compound & symmetry & system & method & remark & result \\
\hline
AlMn2O6 & - & (10-10)-oriented slab, about 8 Å thick (on the ordered crystal's own axes) & EV93 & - & density of states within about 0.2 eV of the Fermi level 0.307 states/eV per atom; spin polarisation near the Fermi level 100 %; largest spin moment on one atom 2.641 μB \\
AlZn2Cu & - & (100)-oriented slab, about 9 Å thick (on the ordered crystal's own axes), with Au for the outermost Al & HSE & doubtful & density of states within about 0.2 eV of the Fermi level 0.238 states/eV per atom \\
Ba2AuS2Br & R-3m & - & GGA-PBEsol & - & volume 36.7 Å³ per atom \\
Cu2Hf & P6/mmm & - & HSE & - & density of states within about 0.2 eV of the Fermi level 0.335 states/eV per atom; mean Fermi velocity 5.692 10⁵ m/s \\